Ir(EtCp)(cod) adsorbed on Ir(111) precovered with 5.6 CO per nm² (1.61 nm² cell, cod: 1,5-cyclooctadiene) was studied in optB88-vdW//rev-vdW-DF2 (remark: the same calculation in rev-vdW-DF2 missed its lab check on clean surfaces), where its adsorption energy (negative values indicate binding) equals -1.66 eV and its weakening of adsorption relative to the clean surface (positive if weaker) equals -0.20 eV.
Within rev-vdW-DF2//r²SCAN+rVV10, SiHCl$_{3}$ on Si(110) whose top Si atoms each carry one H (coverage 0.80 × 10¹⁴ cm⁻², molecular state) (remark: not checked against measurements) is found to have an E$_{ads}$ (negative for stable adsorption) of -0.29 eV.
CH$_{3}$ adsorbed on Mo(110) already carrying 8.9 Cl adatoms per square nanometre (supercell area of 1.12 nm²) was studied in r²SCAN+rVV10//rev-vdW-DF2 (remark: the same calculation in rev-vdW-DF2 missed its lab check on clean surfaces; the layer rearranges into a higher form than its reference, and a lower one may exist), where its adsorption energy (negative values indicate binding) equals -1.06 eV and its weakening of adsorption relative to the clean surface (positive if weaker) equals 1.59 eV.
CO adsorbed on Rh(211) precovered with 5.6 C per nm² (1.07 nm² cell) was studied in r²SCAN+rVV10//rev-vdW-DF2 (remark: the same calculation in rev-vdW-DF2 missed its lab check on clean surfaces; the surface itself rearranges; the layer has a lower arrangement that the search missed; the slab's lower magnetic state isn't used), where its adsorption energy (negative values indicate binding) equals -2.36 eV and its weakening of adsorption relative to the clean surface (positive if weaker) equals 0.01 eV.
Within RPBE-D3//r²SCAN+rVV10, MeOH adsorbed on α-quartz SiO2(10-10) with 7.6 vicinal silanols per nm² (coverage 0.76 × 10¹⁴ cm⁻², molecular state) (remark: the same calculation in r2SCAN+rVV10 missed its lab check) is found to have an E$_{ads}$ (negative for stable adsorption) of -0.61 eV.
Within rev-vdW-DF2//r²SCAN+rVV10, SiH2(NEt2)2 adsorbed on bare GaN(10-10) (coverage 0.55 × 10¹⁴ cm⁻², molecular state) (remark: not checked against measurements; partly dissociated, with a bond stretched by over 18%) is found to have an E$_{ads}$ (negative for stable adsorption) of -3.37 eV.
Within r²SCAN+rVV10, BCl$_{3}$ adsorbed on fluorinated monoclinic ZrO$_{2}$(001) with 7.5 bridging F per nm² (coverage 0.93 × 10¹⁴ cm⁻², molecular state) (remark: not checked against measurements; partly dissociated, with a bond stretched by over 18%) is found to have an E$_{ads}$ (negative for stable adsorption) of -1.36 eV.
HCHO adsorbed on Ru(0001) precovered with 2.9 PF3 per nm² (1.02 nm² cell) was studied in optB88-vdW//rev-vdW-DF2 (remark: the same calculation in rev-vdW-DF2 missed its lab check on clean surfaces), where its adsorption energy (negative values indicate binding) equals -1.41 eV and its weakening of adsorption relative to the clean surface (positive if weaker) equals -0.05 eV.
SiH3Br adsorbed on Si-terminated HfSi(210) (axes b < c < a) was studied in rev-vdW-DF2 (remark: this method missed its lab check; some starts fell apart, so it may be short-lived), where its adsorption energy (negative values indicate binding) equals -1.76 eV and its energy of formation from SiH$_{4}$(g), HBr(g) and H$_{2}$(g) equals -2.50 eV.
the AlI$_{3}$ adsorbate on the Al$_{3}$Sc(111) slab with mixed Al–Sc termination and a pre-existing I adlayer of 5.2 atoms/nm² (supercell area of 1.16 nm²) was studied in RPBE//rev-vdW-DF2 (remark: the same calculation in rev-vdW-DF2 missed its lab check on clean surfaces; an adsorbed state may be short-lived), where its adsorption energy (negative values indicate binding) equals 1.14 eV and its weakening of adsorption relative to the clean surface (positive if weaker) equals 2.42 eV.
Ni(EtCp)2 adsorbed on Al-terminated NiAl(100) was studied in rev-vdW-DF2 (remark: this method missed its lab check), where its adsorption energy (negative values indicate binding) equals -2.34 eV and its reaction energy of formation from solid nickel, gaseous CH$_{4}$ and gaseous H$_{2}$ equals 12.78 eV.
SiH$_{3}$CH$_{3}$ adsorbed on Br-precovered (7.4 nm⁻²) Si-terminated Mo$_{3}$Si(110) (supercell area of 1.35 nm²) was studied in optB88-vdW//rev-vdW-DF2 (remark: the same calculation in rev-vdW-DF2 missed its lab check on clean surfaces), where its adsorption energy (negative values indicate binding) equals -0.31 eV.
Within r²SCAN+rVV10//rev-vdW-DF2, AlI3 adsorbed on Al/Ir-terminated IrAl(110) precovered with 9.8 F per nm² (1.02 nm² cell) (remark: the same calculation in rev-vdW-DF2 missed its lab check on clean surfaces; the surface itself rearranges; the layer rearranges into a higher form than its reference, and a lower one may exist; an adsorbate has partly split; it may split as it lands; a ligand has nearly left the adsorbed molecule; the layer has a lower arrangement that the search missed; the search may have missed a lower arrangement of the layer; may include a further rebuilding of the surface) is found to have an adsorption energy (negative values indicate binding) of -3.98 eV.
Within vdW-DF2, adsorbed SiH$_{2}$Cl$_{2}$ on bare Re(0001) (coverage 0.95 × 10¹⁴ cm⁻², molecular state) (remark: the same calculation in r2SCAN+rVV10 missed its lab check; partly dissociated, with a bond stretched by over 18%; at best metastable, as a reacted form is lower in r2SCAN+rVV10) is found to have an E$_{ads}$ (negative for stable adsorption) of -1.32 eV.
Within r²SCAN+rVV10, SiHCl$_{3}$ on hydroxylated rutile SnO$_{2}$ (110) with 4.7 on-top OH and 4.7 bridging OH groups per nm² (coverage 0.78 × 10¹⁴ cm⁻², molecular state) (remark: not checked against measurements; depends on the slab's thickness) is found to have an E$_{ads}$ (negative for stable adsorption) of -0.48 eV.
Al(CH3)2Cl adsorbed on Al-terminated θ-CuAl2(001) precovered with 3.8 (Cp) per nm² (supercell area of 1.83 nm²) was studied in RPBE//rev-vdW-DF2 (remark: the same calculation in rev-vdW-DF2 missed its lab check on clean surfaces; the surface itself rearranges; an adsorbed state may be short-lived; the search may have missed a lower arrangement of the layer), where its adsorption energy (negative values indicate binding) equals -0.07 eV.
SiBr2I2 adsorbed on Si-terminated ZrSi2(021) (axes c < a < b) was studied in RPBE//rev-vdW-DF2 (remark: the same calculation in rev-vdW-DF2 missed its lab check; some starts fell apart, so it may be short-lived), where its adsorption energy (negative values indicate binding) equals 0.13 eV and its formation energy relative to HBr(g), SiH$_{4}$(g), HI(g) and H$_{2}$(g) equals -2.34 eV.
adsorbed O$_{2}$ on fluorinated bixbyite-phase In$_{2}$O$_{3}$(111) with an F density of 10.1 nm⁻² (coverage 0.56 × 10¹⁴ cm⁻², molecular state) was studied in RPBE-D3//r²SCAN+rVV10 (remark: not checked against measurements; one of several forms of this termination), where its E$_{ads}$ (negative for stable adsorption) equals -0.09 eV.
Al(CH3)2Cl adsorbed on Al/Co-terminated CoAl(110) precovered with 3.3 PF3 per nm² (0.91 nm² cell) was studied in rev-vdW-DF2 (remark: this method missed its lab check on clean surfaces; an adsorbate has partly split), where its adsorption energy (negative values indicate binding) equals -1.26 eV.
Within ωB97M-V//r²SCAN+rVV10, B$_{2}$H$_{6}$ on the bare In$_{0.5}$Ga$_{0.5}$As(110) surface (coverage 0.69 × 10¹⁴ cm⁻², molecular state) (remark: the same calculation in r2SCAN+rVV10 missed its lab check; the alloy is an ordered stand-in) is found to have an E$_{ads}$ (negative for stable adsorption) of -0.40 eV.
Within r²SCAN+rVV10, NH$_{2}$ on clean Ge(111)-(2×2) with adatoms and rest atoms (coverage 0.60 × 10¹⁴ cm⁻², molecular state) (remark: this method missed its lab check; the gap nearly closes, so it's sensitive to the cell and method; at best metastable, as a reacted form is lower in r2SCAN+rVV10) is found to have an E$_{ads}$ (negative for stable adsorption) of -2.67 eV.
Within rev-vdW-DF2//r²SCAN+rVV10, SiMe4 adsorbed on bare InP(110) (coverage 0.68 per nm², intact) (remark: the same calculation in r2SCAN+rVV10 missed its lab check) is found to have an E$_{ads}$ (negative for stable adsorption) of -0.45 eV.
PF3 adsorbed on Al/Ru-terminated RuAl(110) was studied in RPBE//rev-vdW-DF2 (remark: the same calculation in rev-vdW-DF2 missed its lab check), where its adsorption energy (negative values indicate binding) equals -1.50 eV and its energy of formation from HF(g), PH$_{3}$(g) and H$_{2}$(g) equals -2.52 eV.
CH$_{4}$ adsorbed on the clean anatase TiO$_{2}$(001) surface (coverage 0.78 × 10¹⁴ cm⁻², molecular state) was studied in r²SCAN+rVV10 (remark: the real surface's reconstruction is left out; the surface is metastable, as it has a lower form), where its E$_{ads}$ (negative for stable adsorption) equals -0.21 eV.
HBr on an initially clean, non-crystalline HfO$_{2}$ surface (coverage 0.84 × 10¹⁴ cm⁻², molecular state) was studied in RPBE-D3//r²SCAN+rVV10 (remark: not checked against measurements; one small patch, and a learned potential made the glass; at best metastable, as a reacted form is lower in r2SCAN+rVV10), where its E$_{ads}$ (negative for stable adsorption) equals -0.45 eV.
Within HSE06-D3//r²SCAN+rVV10, ZnEt2 adsorbed on a free monolayer of MoSe2 (coverage 0.66 per nm², intact) (remark: not checked against measurements) is found to have an E$_{ads}$ (negative for stable adsorption) of -0.76 eV.
Si2H6 adsorbed on Si-terminated MnP-type RhSi(011) (axes b < a < c) precovered with 4.4 PF3 per nm² (supercell area of 1.58 nm²) was studied in r²SCAN+rVV10//rev-vdW-DF2 (remark: the same calculation in rev-vdW-DF2 missed its lab check on clean surfaces; an adsorbed state may be short-lived), where its adsorption energy (negative values indicate binding) equals -0.35 eV.
Within RPBE-D3//r²SCAN+rVV10, SiH(NMe2)3 adsorbed on fluorinated bixbyite Y2O3(111), with 3.1 bridging F per nm² (coverage 0.52 × 10¹⁴ cm⁻², molecular state) (remark: not checked against measurements) is found to have an E$_{ads}$ (negative for stable adsorption) of -0.96 eV.
Co(Me-amd)2 adsorbed on Si-terminated CoSi2(111) precovered with 8.1 H per nm² (1.49 nm² cell, Me-amd: N,N'-dimethylacetamidinate) was studied in rev-vdW-DF2 (remark: this method missed its lab check on clean surfaces; it may split as it lands; the layer has a lower arrangement that the search missed), where its adsorption energy (negative values indicate binding) equals -4.30 eV.
Within RPBE-D3//r²SCAN+rVV10, Pt(MeCp)Me3 adsorbed on a free monolayer of WSe2 (coverage 0.66 × 10¹⁴ cm⁻², molecular state) (remark: not checked against measurements) is found to have an E$_{ads}$ (negative for stable adsorption) of -0.71 eV.
SiHMe3 adsorbed on a free monolayer of WS2 (coverage 0.72 × 10¹⁴ cm⁻², molecular state) was studied in rev-vdW-DF2//r²SCAN+rVV10 (remark: not checked against measurements), where its E$_{ads}$ (negative for stable adsorption) equals -0.33 eV.
NF$_{3}$ on Si$_{0.5}$Ge$_{0.5}$(100) with Si–OH and Ge–H on every dimer, arranged on alternate sides of the row (coverage 0.82 × 10¹⁴ cm⁻², molecular state) was studied in rev-vdW-DF2//r²SCAN+rVV10 (remark: not checked against measurements; one random arrangement of the alloy; at best metastable, as a reacted form is lower in r2SCAN+rVV10), where its E$_{ads}$ (negative for stable adsorption) equals -0.17 eV.